{"compound": "Sc2InYN4", "space_group": "P4mm", "method": "GGA-PBEsol", "bulk modulus [GPa]": 182}
{"compound": "Ga4PAs3", "space_group": "P-4m2", "method": "GGA-PBEsol", "bulk modulus [GPa]": 73}
{"compound": "RbSnH", "space_group": "Ama2", "method": "GGA-PBEsol", "bulk modulus [GPa]": 14}
{"compound": "CdGa4P4S", "space_group": "R3m", "method": "GGA-PBEsol", "bulk modulus [GPa]": 80}
{"compound": "HgGeS", "space_group": "P3m1", "method": "optB86b-vdW", "bulk modulus [GPa]": 23}
{"compound": "Nb2PtPd3", "space_group": "Pmm2", "method": "GGA-PBEsol", "bulk modulus [GPa]": 234}
{"compound": "Mg6PtAg", "space_group": "I4/mmm", "method": "PET-OMat-S (machine-learned potential)", "bulk modulus [GPa]": 51}
{"compound": "barium thioaluminate", "space_group": "I422", "method": "r²SCAN", "bulk modulus [GPa]": 36}
{"compound": "Cs5AgO2Te", "space_group": "P4/mmm", "method": "GGA-PBEsol", "bulk modulus [GPa]": 20}
{"compound": "Ba2HFBr2", "space_group": "P-4m2", "method": "optB88-vdW", "bulk modulus [GPa]": 40}
{"compound": "YNiAl5", "space_group": "P4/mmm", "method": "GGA-PBEsol", "bulk modulus [GPa]": 97}
{"compound": "Mg4Cu2In", "space_group": "R-3m", "method": "PET-MAD-S 1.6 (machine-learned potential)", "bulk modulus [GPa]": 51}
{"compound": "BaAu", "space_group": "R-3m", "method": "GGA-PBEsol", "bulk modulus [GPa]": 20}
{"compound": "Mg3Pd6Ag2Au", "space_group": "C2/m", "method": "PET-OMAD-S (machine-learned potential)", "bulk modulus [GPa]": 131}
{"compound": "BaSrPd2As2", "space_group": "P-3m1", "method": "MACE-MPA-0 (machine-learned potential)", "bulk modulus [GPa]": 62}
{"compound": "GaBP2", "space_group": "P3m1", "method": "GGA-PBEsol", "bulk modulus [GPa]": 112}